Q: What does VASP (HSE06 single points, Freysoldt) give for threefold-coordinated oxygen vacancy adjacent to Al in polar HfO2 at Δμ(O) = −3 eV?
A: The lattice relaxation energy for the first electron is 1.19 eV, the effective U is 0.234 eV and the E_binding is 1.28 eV.